{"compound": "rhombohedral Li17CoO18", "space_group": "R3m", "system": "far configuration", "method": "HSE06", "theoretical gap between filled and empty levels [eV]": 1.369, "net spin moment of the cell [μB]": 10}
{"compound": "gamma-Ti3O5", "space_group": "C2/c", "system": "substitutional aluminum on the oxygen site (AlO) (site 1 of 3), 1 out of 20", "method": "r2SCAN", "remark": "doubtful: the average over energy may be far from the value at the Fermi level itself, and can even change the other way", "density of states within about 0.4 eV of the Fermi level [states/eV per atom]": 0.495}
{"compound": "(010)-oriented monoclinic K2Li2ThS4 surface", "space_group": "C2/m", "system": "4.1 Å thick film", "method": "PBEsol", "ionization energy [eV]": 4.72}
{"compound": "monoclinic Li4Al2GaBSe8", "space_group": "C2", "method": "PET-OMat-S (machine-learned potential)", "energy of formation [eV/atom]": -0.90}
{"compound": "orthorhombic ZrSnSe4", "space_group": "Pmn2_1", "system": "2D form, 1L", "method": "r2SCAN", "remark": "doubtful: it includes the strain energy of another functional's geometry", "energy of formation [eV/atom]": -0.92}
{"compound": "monoclinic Ba2SrIn2P4", "space_group": "C2/m", "method": "HSE06", "density [g/cm³]": 4.688, "mean distance to the nearest neighbour [Å]": 2.761, "lattice constant a [Å]": 16.41, "lattice constant b [Å]": 4.231, "lattice constant c [Å]": 7.742, "β of the conventional cell [°]": 109.4}
{"compound": "Ta3NbMo2", "space_group": "P4/mmm", "method": "PET-OMat-S (machine-learned potential)", "energy of formation [eV/atom]": -0.12}
{"compound": "orthorhombic Y4PtAl3", "space_group": "Pmm2", "system": "substitutional gallium on the platinum site (GaPt), 1 out of 4", "method": "rev-vdW-DF2", "remark": "doubtful: it includes the strain energy of another functional's geometry", "substitution energy [eV]": 1.30}